{"compound": "non-crystalline Ga-Zn oxide of metal composition Ga:Zn = 1:2", "system": "O atom (of those within 4 Å) whose 1s level changes most at an O vacancy (charge 0)", "method": "r²SCAN with half a core hole", "remark": "such values missed their lab check; a learned potential made the glass; some sites include a lasting rearrangement of the glass", "onset of the O K-edge absorption (where the cross-section reaches 0.25 Mb, with 1 eV broadening, calibrated to ZnO's measured peak, mean over 28 sites) [eV]": 531.94, "onset of the O K-edge absorption (where the cross-section reaches 0.25 Mb, with 1 eV broadening, calibrated to ZnO's measured peak, lowest of 28 sites) [eV]": 530.99, "onset of the O K-edge absorption (where the cross-section reaches 0.25 Mb, with 1 eV broadening, calibrated to ZnO's measured peak, highest of 28 sites) [eV]": 533.29, "scatter (1σ) of the onset of the O K-edge absorption (over 28 sites) [eV]": 0.55, "onset of the O K-edge absorption (where the cross-section reaches 0.25 Mb, with 1 eV broadening, calibrated to ZnO's measured peak, mean over the 6 sites where it's bonded to 2 Ga and 1 Zn) [eV]": 532.38, "onset of the O K-edge absorption (where the cross-section reaches 0.25 Mb, with 1 eV broadening, calibrated to ZnO's measured peak, mean over the 5 sites where it's bonded to 1 Ga and 2 Zn) [eV]": 532.07}
{"compound": "reaction MoP* → Mo* + P* on Mo/N-terminated β-Mo2N(001)", "method": "optB88-vdW//rev-vdW-DF2", "remark": "this method puts whole depositions too far uphill", "reaction energy (each species adsorbed separately) [eV]": 0.04}
{"compound": "In2O3 with an amorphous structure", "system": "O atom (bonded to 4 In; 3.35 Å from the defect) at an O vacancy (charge 0; the missing O was bonded to 4 In; nearest metals In at 1.7 Å, In at 2.0 Å, In at 2.3 Å, In at 2.7 Å and In at 3.4 Å)", "method": "r2SCAN meta-GGA", "remark": "such values missed their lab check; a learned potential made the glass", "quadrupole coupling C_Q of ¹⁷O [MHz]": -0.93, "field-gradient asymmetry η": 0.83}
{"compound": "Cu", "space_group": "Fm-3m", "system": "randomly placed Co atoms on Cu sites, 2.9 per 100 lattice sites, begun with parallel moments", "method": "LDA on PBEsol geometries", "remark": "a cell was relaxed with other moments than it ended with", "density of states at the Fermi level [states/(eV atom)]": 0.35}
{"compound": "N adsorbed on clean Mo(211), coverage 8.3 nm⁻²", "system": "removal of one surface atom as Mo(g), 0.97 nm² cell", "method": "RPBE//r²SCAN+rVV10", "remark": "not checked against measurements; a rebuilt layer, which a real surface needn't reach; an upper bound; r2SCAN+rVV10's magnetism here may be an artefact", "removal energy (at the easiest site found, with any ligands taken from the surface) [eV]": 6.11}
{"compound": "tetragonal TiSrO3", "system": "substitutional cadmium on the titanium site (Cd_Ti), net spin 0 μB at charge 0 and 1 μB at charge -1", "method": "HISS", "remark": "one charge is never the lowest (negative U); depends on the cell's size; may include a distortion of the host itself; from an extrapolated curve; such values missed their lab check", "relaxation energy (charge 0, from the geometry of charge -1) [eV]": 3.47, "relaxation energy (charge -1, from the geometry of charge 0) [eV]": 4.22}
{"compound": "initially bare GaN(10-10), after replacing 2.0 N per nm² by 3 F each", "system": "0.99 nm² cell", "method": "r²SCAN+rVV10", "number of broken back bonds in the cell": 0}
{"compound": "(0001)-oriented α-Al2O3 with a hydroxylated surface (15.3 bridging OH sites/nm²)", "system": "band of the Al-O stretch of OH bonded to two Al (2 modes per cell) at the reacting site after the step O-H* + Si(nPr)Cl3 → O-Si(nPr)Cl2* + HCl, 1.4 nm² cell", "method": "DFT (PBEsol)", "remark": "not checked against measurements; the product may have lower forms; less sure, as it couples to atoms that were held", "infrared intensity (per cell, field normal to the surface) [km/mol]": 10}
{"compound": "Ru occupying an interfacial Si site in the coincidence-matched Si-terminated CoSi2(111)/β-Si3N4(0001) heterostructure", "system": "one solute atom per 0.49 nm², matched at 4:1 surface cells, rotated by 0°, Si3N4 strained by -1.2% and -1.2%", "method": "r2SCAN meta-GGA", "remark": "not checked against measurements; an idealized interface, with no sites tried inside the Si3N4; depends on the coverage, as the cell is narrow; the fracture surfaces are metastable", "free-surface segregation energy from a substitutional site in bulk CoSi2 (negative if bound) (solute on the CoSi2 fracture surface) [eV]": -0.71}
{"compound": "β-Si3N4(10-10) with 4.5 NH2 and 4.5 NH per nm²", "system": "F atom (bonded to W; one of 6 alike) of intact adsorbed WF6, coverage 0.76 per nm²", "method": "PBEsol ΔSCF on r²SCAN+rVV10 geometries", "remark": "not checked against measurements; a bond of the surface opens; less sure, as electrons probably drifted into a level that the hole pulls down", "core-level F 1s binding-energy shift (relative to F bonded to W in gaseous WF6) [eV]": -4.48}
{"compound": "reaction Co(CH2CHCH2)(CO)3(g) + 1/6 (CH3)2NNH2(g) → Co(s) + 3/2 CH2CCH2(g) + 3/2 CO2(g) + 1/3 HCN(g)", "method": "ωB97M-V with measured sublimation enthalpies", "remark": "this method missed its lab check", "reaction enthalpy at 298 K [eV]": -0.07}
{"compound": "ordered Hf0.5Zr0.5O2", "space_group": "Pc", "system": "complex formed by substitutional nitrogen on the oxygen site and substitutional silicon on the hafnium site (N_O–Si_Hf), polar orthorhombic phase, Hf and Zr in alternate (001) planes, charge +2, spin 1/2, on the O site with 2 Hf and 2 Zr at a mean 2.19 Å, about C1 symmetry, nucleus: O with 1 Hf at 2.07 Å and 2 Zr at 2.11 to 2.18 Å, 2.51 Å from the atom with the most spin", "method": "HSE06 hybrid DFT", "isotropic ¹⁷O hyperfine coupling a [MHz]": -25.9, "axial ¹⁷O hyperfine coupling b (A∥ = a + 2b) [MHz]": -9.91, "quadrupole coupling eQVzz/h of ¹⁷O [MHz]": 1.11, "field-gradient asymmetry η": 0.67, "net spin on the atom (in its Voronoi cell) [electrons]": 0.057, "net s spin on the atom (in its PAW sphere) [electrons]": 0.003}
{"compound": "monoclinic ZrO2", "space_group": "P21/c", "system": "Ru on Zr's site, charge 0, spin 1, about C1 symmetry, nucleus: O with 1 Ru at 1.98 Å and 2 Zr at 2.07 to 2.09 Å, 1.98 Å from the atom with the most spin", "method": "PBEsol on HSE06 geometries", "isotropic ¹⁷O hyperfine coupling a [MHz]": -1.04, "axial ¹⁷O hyperfine coupling b (A∥ = a + 2b) [MHz]": -3.05, "quadrupole coupling eQVzz/h of ¹⁷O [MHz]": -4.27, "net spin on the atom (in its Voronoi cell) [electrons]": 0.024}
{"compound": "Ge", "space_group": "Fd-3m", "system": "ordered alloy with antimony at a site fraction x = 1/16 on the germanium sublattice, neutral Ge15Sb cell of symmetry R3m", "method": "r2SCAN meta-GGA", "remark": "good to about 1 Å³", "volume change per Sb atom (from the pure host) [Å³]": 17.0}
{"compound": "SiFCH3* dissociating to CH3* + SiF* on Mo/Si-terminated tetragonal MoSi2 (110)", "method": "rev-vdW-DF2", "remark": "not checked against measurements", "reaction energy (each species adsorbed separately) [eV]": 0.36}
{"compound": "SrF2(111)", "system": "top Sr atom (originally bonded to 7 F) carrying 2 CH3COO (the surface has 2 F fewer), 1.29 nm² cell", "method": "r²SCAN+rVV10", "Bader charge of the Sr atom [e]": 1.71, "total Bader charge of the ligands [e]": -1.70, "outward displacement of the Sr atom [Å]": 0.05, "length of the Sr atom's shortest bond to the surface [Å]": 2.43, "number of the Sr atom's remaining bonds to the surface": 5}